compound	symmetry	case	theory	calculated min. direct gap [eV]
Si5Ge3	P-43m	-1.5% uniaxial strain along [110]	r2SCANh	0.975
Cu3TaSe3S	R3m	+1.5% biaxial strain in the (11-20) plane	DFT (PBE)	2.092